DFT results

1. orthorhombic TaW2 [#69], (001) slab, t_film = 13.6 Å: PW91 DOS near EF (about ±0.2 eV) 0.615 states/eV per atom
2. triclinic GeSi5 [#2], P atom occupying a Ge lattice site (P_Ge), substituted fraction x = 1/4: PET-OMat-S (machine-learned potential) ΔE_sub 0.13 eV